Simulation summary

HSE06 on r2SCAN+rVV10 geometries gives P21/c Hf₀.₅Zr₀.₅O₂ with 6.25% of the cations replaced by La and 6.25% by Ta (clamped to the polar phase's (001) plane at -2% biaxial strain, in its own lowest orientation, one quasi-random Hf14Zr14La2Ta2O64 cell) (remark: not checked against measurements) a relative energy (polar Pca2_1 film = 0) of -36.5 meV per formula unit. DFT-PBEsol predicts that antipolar orthorhombic (Pbca) ZrO2 with In on 6.25% of the cation sites and compensating vacancies on 1.56% of the O sites (clamped to the polar phase's (001) plane at -2% biaxial strain, in its own lowest orientation, one quasi-random Zr30In2O63 cell) (remark: not checked against measurements) has a relative energy (polar Pca2_1 film = 0) of -38.4 meV per formula unit. r2SCAN+rVV10 predicts that P21/c HfO₂ with 6.25% of the cations replaced by Y and 6.25% by Ta (clamped to the polar phase's (001) plane at +2% biaxial strain, in its own lowest orientation, one quasi-random Hf28Y2Ta2O64 cell) (remark: not checked against measurements) has a relative energy (polar Pca2_1 film = 0) of -68.8 meV per formula unit. r2SCAN+rVV10 predicts that O-deficient, Sc-doped monoclinic HfO₂ (P21/c), 6.25% of cation sites holding Sc and 1.56% of O sites empty for charge neutrality (clamped to the polar phase's (111) plane at +3% biaxial strain, in its own lowest orientation, one quasi-random Hf30Sc2O63 cell) (remark: not checked against measurements) has a relative energy (polar Pca2_1 film = 0) of -49.5 meV per formula unit. DFT (LDA) predicts that Hf₀.₅Zr₀.₅O₂, tetragonal, S.G. P42/nmc (clamped to the polar phase's (011) plane at -3% biaxial strain, in its own lowest orientation, one quasi-random Hf16Zr16O64 cell) (remark: the same calculation in r2SCAN+rVV10 missed its lab check; the tetragonal cell is distorted, and is tetragonal only on average) has a relative energy (polar Pca2_1 film = 0) of -36.2 meV per formula unit. HSE06 on r2SCAN+rVV10 geometries predicts that Ce-alloyed polar Pca2₁ HfO₂ with Ce on 12.5% of cation sites (clamped to the polar phase's (001) plane at 0% biaxial strain, in its own lowest orientation, one quasi-random Hf28Ce4O64 cell) (remark: not checked against measurements) has a relative energy (polar Pca2_1 film = 0) of 0.0 meV per formula unit. DFT (LDA) predicts that tetragonal (P42/nmc) HfO2 with Lu on 6.25% of the cation sites and compensating vacancies on 1.56% of the O sites (clamped to the polar phase's (111) plane at +2% biaxial strain, in its own lowest orientation, one quasi-random Hf30Lu2O63 cell) (remark: the same calculation in r2SCAN+rVV10 missed its lab check; the tetragonal cell is distorted, and is tetragonal only on average) has a relative energy (polar Pca2_1 film = 0) of 11.8 meV per formula unit. DFT-PBEsol gives Hf₀.₅Zr₀.₅O₂:Gd (Pca2₁, 12.5% cation-site substitution, 3.12% of O sites vacant for charge balance) (clamped to the polar phase's (111) plane at 0% biaxial strain, in its own lowest orientation, one quasi-random Hf14Zr14Gd4O62 cell) (remark: not checked against measurements) a relative energy (polar Pca2_1 film = 0) of 0.0 meV per formula unit. DFT-PBEsol predicts that t-ZrO₂:Ga (P42/nmc) with 12.5% Ga on the cation sublattice and 3.12% charge-compensating V_O on the O sublattice (clamped to the polar phase's (111) plane at 0% biaxial strain, in its own lowest orientation, one quasi-random Zr28Ga4O62 cell) (remark: the same calculation in r2SCAN+rVV10 missed its lab check; the polar phase is strongly distorted; the tetragonal cell is distorted, and is tetragonal only on average) has a relative energy (polar Pca2_1 film = 0) of -29.5 meV per formula unit. DFT-r2SCAN gives tetragonal P42/nmc Hf₀.₅Zr₀.₅O₂ with Sn substituting 6.25% of the cations (clamped to the polar phase's (111) plane at +2% biaxial strain, in its own lowest orientation, one quasi-random Hf15Zr15Sn2O64 cell) (remark: the same calculation in r2SCAN+rVV10 missed its lab check; the tetragonal cell is distorted, and is tetragonal only on average) a relative energy (polar Pca2_1 film = 0) of 23.2 meV per formula unit. DFT (LDA) gives O-deficient, Ca-doped monoclinic HfO₂ (P21/c), 6.25% of cation sites holding Ca and 3.12% of O sites empty for charge neutrality (clamped to the polar phase's (001) plane at 0% biaxial strain, in its own lowest orientation, one quasi-random Hf30Ca2O62 cell) (remark: not checked against measurements) a relative energy (polar Pca2_1 film = 0) of -23.1 meV per formula unit. DFT (LDA) predicts that O-deficient, Zn-doped monoclinic ZrO₂ (P21/c), 3.12% of cation sites holding Zn and 1.56% of O sites empty for charge neutrality (clamped to the polar phase's (111) plane at +2% biaxial strain, in its own lowest orientation, one quasi-random Zr31ZnO63 cell) (remark: not checked against measurements) has a relative energy (polar Pca2_1 film = 0) of -14.2 meV per formula unit. DFT-r2SCAN gives monoclinic (P21/c) ZrO2 (clamped to the polar phase's (011) plane at -3% biaxial strain, in its own lowest orientation) (remark: not checked against measurements) a relative energy (polar Pca2_1 film = 0) of -100.9 meV per formula unit. DFT-r2SCAN predicts that t-Hf₀.₅Zr₀.₅O₂:Y (P42/nmc) with 12.5% Y on the cation sublattice and 3.12% charge-compensating V_O on the O sublattice (clamped to the polar phase's (111) plane at +2% biaxial strain, in its own lowest orientation, one quasi-random Hf14Zr14Y4O62 cell) (remark: the same calculation in r2SCAN+rVV10 missed its lab check; the polar phase is strongly distorted; the tetragonal cell is distorted, and is tetragonal only on average) has a relative energy (polar Pca2_1 film = 0) of -21.0 meV per formula unit. DFT-r2SCAN gives Hf₀.₅Zr₀.₅O₂ + 3.12 at.% Zn (cation basis), orthorhombic Pbca, antipolar, with 1.56% of O sites empty to balance the dopant charge (clamped to the polar phase's (001) plane at 0% biaxial strain, in its own lowest orientation, one quasi-random Zr16Hf15ZnO63 cell) (remark: not checked against measurements) a relative energy (polar Pca2_1 film = 0) of -6.8 meV per formula unit. HSE06 on r2SCAN+rVV10 geometries predicts that tetragonal P42/nmc HfO₂ with Ti substituting 12.5% of the cations (clamped to the polar phase's (111) plane at -2% biaxial strain, in its own lowest orientation, one quasi-random Hf28Ti4O64 cell) (remark: the same calculation in r2SCAN+rVV10 missed its lab check; the tetragonal cell is distorted, and is tetragonal only on average) has a relative energy (polar Pca2_1 film = 0) of -12.2 meV per formula unit. DFT-PBEsol gives Hf₀.₅Zr₀.₅O₂:Be (Pca2₁, 3.12% cation-site substitution, 1.56% of O sites vacant for charge balance) (clamped to the polar phase's (111) plane at -2% biaxial strain, in its own lowest orientation, one quasi-random Zr16Hf15BeO63 cell) (remark: not checked against measurements) a relative energy (polar Pca2_1 film = 0) of 0.0 meV per formula unit. r2SCAN+rVV10 predicts that antipolar orthorhombic (Pbca) HfO2 with Y on 12.5% of the cation sites and compensating vacancies on 3.12% of the O sites (clamped to the polar phase's (111) plane at 0% biaxial strain, in its own lowest orientation, one quasi-random Hf28Y4O62 cell) (remark: not checked against measurements) has a relative energy (polar Pca2_1 film = 0) of -6.1 meV per formula unit. HSE06 on r2SCAN+rVV10 geometries gives tetragonal (P42/nmc) HfO2 with Al on 12.5% of the cation sites and compensating vacancies on 3.12% of the O sites (clamped to the polar phase's (111) plane at 0% biaxial strain, in its own lowest orientation, one quasi-random Hf28Al4O62 cell) (remark: the same calculation in r2SCAN+rVV10 missed its lab check; a more distorted form of the stress-free polar phase is lower; the tetragonal cell is distorted, and is tetragonal only on average) a relative energy (polar Pca2_1 film = 0) of -59.7 meV per formula unit. DFT-r2SCAN predicts that O-deficient, Sc-doped monoclinic ZrO₂ (P21/c), 12.5% of cation sites holding Sc and 3.12% of O sites empty for charge neutrality (clamped to the polar phase's (001) plane at -2% biaxial strain, in its own lowest orientation, one quasi-random Zr28Sc4O62 cell) (remark: not checked against measurements; the polar phase is strongly distorted) has a relative energy (polar Pca2_1 film = 0) of -24.4 meV per formula unit. HSE06 on r2SCAN+rVV10 geometries gives t-HfO₂:Be (P42/nmc) with 3.12% Be on the cation sublattice and 1.56% charge-compensating V_O on the O sublattice (clamped to the polar phase's (111) plane at -2% biaxial strain, in its own lowest orientation, one quasi-random Hf31BeO63 cell) (remark: the same calculation in r2SCAN+rVV10 missed its lab check; the tetragonal cell is distorted, and is tetragonal only on average) a relative energy (polar Pca2_1 film = 0) of -11.5 meV per formula unit. DFT (LDA) gives the tetragonal P42/nmc phase of HfO₂ with 3.12% of the O sublattice left vacant without charge compensation (clamped to the polar phase's (111) plane at +2% biaxial strain, in its own lowest orientation, Hf32O62 cell) (remark: the same calculation in r2SCAN+rVV10 missed its lab check; the tetragonal cell is distorted, and is tetragonal only on average) a relative energy (polar Pca2_1 film = 0) of 45.1 meV per formula unit. r2SCAN+rVV10 gives t-HfO₂:Gd (P42/nmc) with 6.25% Gd on the cation sublattice and 1.56% charge-compensating V_O on the O sublattice (clamped to the polar phase's (111) plane at 0% biaxial strain, in its own lowest orientation, one quasi-random Hf30Gd2O63 cell) (remark: this method missed its lab check; the tetragonal cell is distorted, and is tetragonal only on average) a relative energy (polar Pca2_1 film = 0) of 38.8 meV per formula unit. DFT (LDA) gives HfO₂ + 6.25 at.% In (cation basis), orthorhombic Pbca, antipolar, with 1.56% of O sites empty to balance the dopant charge (clamped to the polar phase's (111) plane at +2% biaxial strain, in its own lowest orientation, one quasi-random Hf30In2O63 cell) (remark: not checked against measurements) a relative energy (polar Pca2_1 film = 0) of -10.8 meV per formula unit.